DFT results

Within DFT-r2SCAN, the (010) surface of Sc6PtSe5 (C2/m) (11.5 Å film) is found to have a CBM depth below vacuum of 3.0 eV.

Within DFT-HSE06, Ca1 Mg2 S3 (10-10) (P-3m1, trigonal) (9.8 Å thick layer) is found to have a CBM depth below vacuum of 3.2 eV.

Within HSE06+D3(BJ), a slab cut parallel to the (11-20) plane of Hg1 I2 Mg1 (slab thickness of about 8 Å, surface indexed in the ordered cell) is found to have a CBM depth below vacuum of 2.8 eV.

Within DFT-HSE06, Cd1 Cl2 O1 Pb1 (0 1 0) (P2_1/c, monoclinic) (12.1 Å thick layer) is found to have a CBM depth below vacuum of 3.3 eV.

Within DFT (LDA), F1 K1 Se2 Zr1 (0 1 0) (P2_1/m, monoclinic) (7.7 Å thick layer) is found to have a CBM depth below vacuum of 3.6 eV.

Cd1 Hg2 S3 (1 0 0) (I-4m2, tetragonal) (6.2 Å thick layer) was studied in HISS+SOC, where its CBM depth below vacuum equals 4.1 eV.

Within mBEEF, a sheet of SnInSbTe4 (R3m) (1 layer) (remark: doubtful) is found to have a CBM depth below vacuum of 5.1 eV.

A slab cut parallel to the (001) plane of Ba1 Ca1 Sn1 (ca. 10 Å thick, outermost barium exchanged for strontium) was studied in rVV10, where its CBM depth below vacuum equals 2.7 eV.